{"formula": "Cu2InGaSe4", "sg": "I-4", "case": "uniaxially strained by +2% along [110], zero transverse strain", "xc": "r2SCAN", "average nearest-neighbor distance [Å]": 2.455, "shortest Ga–neighbor distance in the first coordination shell [Å]": 2.450, "longest Ga bond length in the first coordination shell [Å]": 2.459}
{"formula": "ScBN2", "sg": "R3m", "xc": "LAK", "remark": "doubtful", "CBM effective mass [m_e]": 1.51}
{"formula": "Mg3Hf3Cu3Zn2In", "sg": "Imm2", "xc": "BEEF-vdW", "near-Fermi-level density of states (DOS, window half-width ≈ 0.4 eV) [states/eV per atom]": 0.383, "mixing energy relative to MgHfCuZn and MgHfCuIn in the F-43m structure [meV per atom]": -0.541}
{"formula": "V3CrW2", "sg": "Amm2", "xc": "LAK", "near-Fermi-level density of states (DOS, window half-width ≈ 0.4 eV) [states/eV per atom]": 0.925}